When Nb replacing Al in L21 TiCo2Al (25% Nb substitution) is calculated with DFT (r2SCAN), the density of states within about 0.4 eV of the Fermi energy is 0.399 states/eV per atom, the degree of spin polarisation around EF is 87.07 %, the net spin magnetic moment per cell is 5.98 Bohr magnetons and the maximum spin magnetic moment on a single atom is 1.114 Bohr magnetons.
We ran BEEF-vdW on CuAl2-type Ta2Ni and found that its density of states within about 0.4 eV of the Fermi energy is 0.938 states/eV per atom.
When the (11-20) surface of Ta4AuC2As in P-6m2 (8.1 Å film) is calculated with DFT (r2SCAN), the calculated Eg is 0.00 eV.
When Ce replacing Lu (site 2 of 2) in Lu2 O5 Si1 in P2_1/c (1 out of 8) is calculated with DFT-PBEsol, the a is 9.005 Å, the lattice parameter b is 6.764 Å, the c-axis lattice parameter is 6.615 Å, the mean dopant–neighbour distance over the 7 closest atoms is 2.427 Å and the volume change per atom is -0.021 %.
When the (110) facet of Au1 Ga1 Zr1 in F-43m (8.8 Å thick layer) is calculated with hybrid DFT (HSE06), the calculated Eg is 0.00 eV.
We ran SevenNet-0 (machine-learned potential) on N4 Ti3 Zr1 in I4/mmm and found that its E_f is -1.74 eV per atom.
When Bi3 Mg8 Pt2 in Cmmm is calculated with DFT-PBEsol, the density of states within about 0.4 eV of the Fermi energy is 0.336 states/eV per atom, the G_Hill is 21.29 GPa, the aggregate Young's modulus Y (VRH) is 55.71 GPa, the isotropic Poisson ratio (VRH) is 0.308, the longitudinal sound speed in the polycrystalline material is 3.408 km s⁻¹ and the aggregate shear-wave velocity VS is 1.795 km s⁻¹.
When Al substituting for Ge (site 5 of 8) in Sn3Ge8Si3 in Cm (1 in 16) is calculated with optB88-vdW, the density of states within about 0.4 eV of the Fermi energy is 0.136 states/eV per atom.
When a two-dimensional structure of Fe2 Te1 in P-3m1 (2-layer slab) is calculated with r2SCAN+rVV10 (remark: doubtful), the workfunction is 4.15 eV.
We ran hybrid DFT (HSE06) on a neutral Sb vacancy in double perovskite Cs2NaSbCl6 in Fm-3m (40-atom cell, from the pure elements) and found that its E_f is 5.10 eV.
When Ge replacing Al (site 3 of 5) in Al7 Mg1 Sr2 in P-4m2 (1 out of 28) is calculated with DFT (LDA), the density of states within about 0.4 eV of the Fermi energy is 0.290 states/eV per atom.
We ran LAK on Cs1 Hg2 Te4 Tl1 in I222 and found that its E_f is -0.35 eV per atom.
We ran SevenNet-0 (machine-learned potential) on Sc4GeO8 in C2/m and found that its E_f is -3.07 eV per atom.
When a neutral vacancy on the Te sublattice (site 2 of 2) in Hg1 Pb5 Te6 in C2/m (36-atom supercell, referenced to the pure elements) is calculated with DFT (LDA) (remark: doubtful: it includes the strain energy of another functional's geometry), the E_f is 1.82 eV.
We ran AM05 on Sb substituting for Ge in MgSc2GeO6 in R3 (14.3% Sb) and found that its net spin magnetic moment per cell is 1 Bohr magnetons and its maximum spin magnetic moment on a single atom is 0.265 Bohr magnetons.
When F4 H2 Hf1 K2 in Amm2 is calculated with DFT (LDA) (remark: doubtful: the cell and its end members may not have kept one structure), the ΔH_mix relative to K2HfH6 (P-62m) and K2HfF6 (P-62m) is 5.966 meV/atom.
When Ce replacing Ta in alpha-Ta2C (1 out of 18) is calculated with DFT (r2SCAN), the density of states within about 0.4 eV of the Fermi energy is 0.377 states/eV per atom.
We ran r2SCAN+D3(BJ) on the (110) facet of Cl1 Na1 O3 in P2_13 (9.3 Å thick layer) and found that its specific surface energy is 0.42 J m-2.
When the (11-20) facet of La1 P1 Rh1 in P6_3/mmc (6.1 Å thick layer) is calculated with DFT (r2SCAN), the specific surface energy is 1.40 J m-2.
When the (110) facet of Ge1 Pb4 Se5 in I4 (13.4 Å thick layer) is calculated with DFT-PBEsol, the specific surface energy is 0.33 J m-2.
We ran HSEsol on In replacing Au (5-fold site) in Ag1 Au3 La2 Si4 in P-4m2 (1 out of 12) and found that its density of states within about 0.4 eV of the Fermi energy is 0.239 states/eV per atom.
When C replacing O in Ba4 In2 O1 in P2_1/m (1 out of 4) is calculated with hybrid DFT (HSE06), the density of states within about 0.4 eV of the Fermi energy is 0.623 states/eV per atom.
When Hf replacing Ti (site 2 of 3) in Mg1 Ni6 Ti5 in C2/m (1 out of 10) is calculated with DFT-PBEsol, the substitutional energy is 0.04 eV.
Experiment gives undoped Al2O3 (θ, C2/m) a band gap of 7.4 eV. When Re replacing Al (4-fold site) in theta-Al2O3 in C2/m (12.5% Re substitution) is calculated with hybrid DFT (HSE06), the calculated maximum gap around the Fermi energy is 2.551 eV, the calculated HOMO-LUMO gap is 2.551 eV and the net spin magnetic moment per cell is 2 Bohr magnetons.